AlSb [F-43m], hydrogen interstitial at the Al-core 30-degree Shockley partial, Burgers vector 1/6⟨112⟩, line along ⟨110⟩, glide plane (111), core structure: glide set, with its core atoms paired along the line, one defect per 17.5 Å of line
functional: r2SCAN
d_NN(H) at the dislocation core, q = +1: 1.72 Å
Löwdin Q(H), core site, charge state +1: -0.21 e
distance of the lowest-energy site from the dislocation core centre, charge state +1: 0.6 Å
excess Voronoi volume, in the undecorated dislocation core, of the lowest-energy site for defect charge +1: -1.0 %

GaN [P6_3mc], interstitial hydrogen at an a-type threading edge dislocation (TED), Burgers vector 1/3⟨11-20⟩, line along [0001], glide plane (1-100), core structure: 8 ring, one defect per 10.4 Å of line
functional: r2SCAN
nearest-neighbor distance of H in bulk, q = +1: 1.01 Å
Lowdin charge of H, bulk defect in charge state +1: 0.24 e